With DFT (LDA), we obtain for Cu2Hg4Al2Te3Se5 (space group Pm) (remark: doubtful: it includes the strain energy of another functional's geometry) a formation energy of -0.29 eV/atom.
Calculations on Nb3Al2 (space group P4/mbm) with PET-MAD-S 1.6 (machine-learned potential) yield a formation energy of -0.32 eV/atom.
With SevenNet-l3i5+D3(BJ) (machine-learned potential), we obtain for KSrBrI2 (space group Cmcm) a formation energy of -2.03 eV/atom.
Calculations on Y4RuIr2 (space group R-3m) with OFR2 (remark: doubtful: it includes the strain energy of another functional's geometry) yield a formation energy of -0.66 eV/atom.
With r2SCAN+SOC, we obtain for Ti3Rh6Sn2Ge (space group Immm) a formation energy of -0.80 eV/atom.
Calculations on WVO4 (space group I41md) with r2SCAN+D3(BJ)-ATM yield a formation energy of -2.38 eV/atom.
With DFT (LDA), we obtain for In4AlPAs4 (space group I-4m2) (remark: doubtful: it includes the strain energy of another functional's geometry) a formation energy of -0.24 eV/atom.
Calculations on a 2D form of TaMoSe4 (space group Cm) (1 layer) with rev-vdW-DF2 (remark: doubtful: it includes the strain energy of another functional's geometry) yield a formation energy of -0.66 eV/atom.
Calculations on HfV6Sn6 (space group P6/mmm) with hybrid DFT (HSE06) (remark: doubtful: it includes the strain energy of another functional's geometry) yield a formation energy of -0.27 eV/atom.
With DFT-PBEsol, we obtain for Zr2TaRh (space group P4/mmm) a formation energy of -0.37 eV/atom.
Calculations on As2S5 (space group Fdd2) with r2SCAN+SOC yield a formation energy of -0.10 eV/atom. When As2S5 (amorphous) is measured, the formation enthalpy is -34.76 kcal/mol (298 K).
Calculations on YRh2Sn (space group I4/mmm) with r2SCAN+SOC (remark: doubtful: it includes the strain energy of another functional's geometry) yield a formation energy of -0.83 eV/atom.
With hybrid DFT (HSE06), we obtain for Ga2GeSe (space group I-42d) a formation energy of -0.35 eV/atom.
Calculations on MgPb2SSe2 (space group P3m1) with hybrid DFT (HSE06) yield a formation energy of -0.83 eV/atom.
Calculations on Ba2SnO4 (space group Ama2) with SevenNet-0 (machine-learned potential) yield a formation energy of -2.28 eV/atom.
With PET-OMat-S (machine-learned potential), we obtain for Ca3Ga2Ge2 (space group Immm) a formation energy of -0.59 eV/atom.